{"compound": "wurtzite GaN", "space_group": "P63mc", "system": "B on Ga's site next to interstitial N, charge 0, Cs symmetry, local vibrational mode: the 3rd highest of 10", "method": "r2SCAN meta-GGA", "isotopic shift in harmonic frequency on replacing the defect's ¹⁴N with ¹⁵N [cm^-1]": -4.1, "harmonic vibrational frequency shift on substituting ¹⁰B for the defect's ¹¹B [cm^-1]": 11.1, "change in harmonic vibrational frequency upon ¹⁵N labeling of one ¹⁴N located 1.66 Å from the B of the defect [cm^-1]": -5.7}
{"compound": "4H-SiC", "space_group": "P63mc", "system": "C on Si's site next to vanadium (V, which isn't a vacancy) on Si's site, 4H polytype, charge 0, C1 symmetry, local vibrational mode: the highest of 6, mostly of atoms other than the defect's C, in a phonon gap", "method": "r2SCAN meta-GGA", "remark": "its lab check passed, but had no case like this", "harmonic isotopic shift Δν relative to ¹²C on ¹³C labeling of the defect's C atom [cm^-1]": -1.6, "¹²C→¹³C isotope shift of the harmonic frequency for one C atom 1.67 Å from the defect's C [cm^-1]": -6.6}